Computed values

Formula, Symmetry, Method, Remark, Result
TiNb4CN4, "C2/m, #12", r2SCAN, -, DOS within ~0.2 eV of E_F 0.392 states/eV per atom
AlGaSnO5, P2/m, SevenNet-l3i5 (machine-learned potential), without LO-TO splitting, highest Γ-point phonon frequency 756 cm⁻¹